Computed values

r2SCAN+rVV10 run on SrPbSe2 (space group P4/mmm) finished: modulus of rigidity = 28 GPa, Young's modulus (Y) = 71 GPa
DFT-r2SCAN run on BaPb4Zr5O15 (space group Cm) finished: modulus of rigidity = 63 GPa, Young's modulus (Y) = 163 GPa